formula & symmetry & system & method & remark & result \\
\hline
IrAl2 & P31m & Zn substituting for Al (13-fold site), 1 in 36 & PET-OMat-S (machine-learned potential) & - & ΔE$_{sub}$ 0.8 eV \\
Ca2AgInSe4 & I-42m & - & PBEsol & doubtful & harmonic mean of the directional hole effective masses 3.982 m_0 \\
LaZr$_2$Ir$_2$ & I4/mmm & (100)-oriented surface, 9.0 Å thick & HSE06 & doubtful: it includes the strain energy of another functional's geometry & surface energy σ 1.6 J m-2 \\
AuAl$_8$ & I4/mmm & (001)-oriented surface, 8.0 Å thick & r²SCAN & - & mean nearest-neighbor separation 2.762 angstrom; slab thickness d between the centres of the outermost atoms 6.179 angstrom; shortest interatomic distance 2.682 angstrom \\